Computed values

* hydroxylated α-Al2O3(0001), with 15.3 bridging OH per nm², reaction O-H* + Co(iPr-amd)2 → O-Co(iPr-amd)* + HiPr-amd (first ligand exchange; iPr-amd = N,N'-diisopropylacetamidinato), 1.37 nm² cell: r²SCAN+rVV10 d(Co-O) of the new bond, product 1.91 angstrom
* bare monoclinic HfO2(-111), reaction CCTBA → CO* + C11H10Co2O5* (dissociative adsorption), 1.31 nm² cell: r²SCAN+rVV10 d(Co-O) of the new bond, product 2.13 angstrom, d(C-Hf) of the new bond, product 2.51 angstrom